DFT results

hexagonal Ti3Ir2Zn3 (10-10) [P-62m], 18.1-Å-thick slab; r2SCAN; surface energy 2.33 J/m²
rhombohedral Cd2HgO3 (10-10) [R-3m], 5.9-Å-thick slab; r2SCAN; calculated band gap 0.31 eV
TiRh8, (110)-oriented film, thickness ≈ 11 Å, indexed as {100} in the underlying cubic cell; PBEsol; density of states within about 0.2 eV of the Fermi level 1.426 states/eV per atom
trigonal CaInGaF6 [P312], neutral Li at an interstitial site (Li_i), simulation box of 27 atoms; r2SCAN+rVV10; calculated widest gap near the Fermi level 1.434 eV; calculated gap between filled and empty levels 0.969 eV